Simulation summary

ordered Cs$_{0.5}$K$_{1.5}$S (P$\bar{4}$m2, no. 115), same cell size and shape as CsRb$_{3}$S$_{2}$ by TASK => orientationally averaged effective hole mass (harmonic average) 3.013 mₑ
AgMgPS$_{2}$O$_{2}$ (C2, no. 5) by WC => orientationally averaged effective hole mass (harmonic average) 1.426 mₑ